Q: What does r2SCAN ΔSCF on r2SCAN+rVV10 geometries give for an N atom (in a molecule with no bond to the surface; bonded to H, N and C; donating an H bond to O) of intact adsorbed benzotriazole on hydroxylated α-Al2O3 (0001) facet with bridge-bonded OH at a surface concentration of 15.3/nm² (0.73 nm⁻² coverage) (remark: not checked against measurements)?
A: The core-level N 1s binding-energy shift (relative to N bonded to H, C and N in gaseous benzotriazole) is -1.77 eV, the initial-state part of the N 1s shift (relative to N bonded to H, C and N in gaseous benzotriazole) is -0.80 eV and the final-state (screening) part of the N 1s shift (relative to N bonded to H, C and N in gaseous benzotriazole) is -0.97 eV.

Task: estimate the r2SCAN result for interstitial H atom in the vicinity of the a-La2O3/a-SiO2 interface (depth of 3.5 Å in amorphous SiO2 from interface 2, 1 O neighbor(s) in charge state +1, 1 Si neighbor(s) in charge state -1) (remark: one site in one model; a metastable level in HSE06; its depth differs with its charge; the same calculation in HSE06 missed its lab check).
Answer: ε(0/-1) − E_VBM, a-La2O3 1.03 eV